* SiCl4 adsorbed on the Mo (321) facet: rev-vdW-DF2 (remark: this method missed its lab check on binding energies; some starts fell apart, so it may be short-lived) harmonic ΔG_ads at 200 °C, 10 Pa 0.38 eV, harmonic ΔG_ads at 300 °C, 10 Pa 0.61 eV, harmonic ΔG_ads at 400 °C, 10 Pa 0.83 eV